First-principles data

Compound	Case	Functional	Remark	pre-reaction coadsorption energy of the two molecules (negative values indicate binding) [eV]	ΔE$_{rxn}$ with reactants and products at infinite separation [eV]	Reaction energy ΔE at the most favourable site found (isolated reactants to isolated products) [eV]	Final-state energy relative to the separated reactants (products still adsorbed) [eV]	ΔE$_{des}$ for removal of both gas-phase products [eV]
(101) surface of α-cristobalite SiO$_{2}$ with a single-silanol density of 4.9 nm⁻²	etch step (*CH2)SiF(CH3)2 + HF(g) + H2O(g) → *CH3 + H2O(g) + SiF2(CH3)2(g) (HF breaking the last Si-C back bond, with H2O as the proton's relay), simulation box with 1.63 nm² in-plane area	HSE06-D3(BJ)//r2SCAN+rVV10	not checked against measurements	-1.25	-0.95	-1.00	-2.03	1.09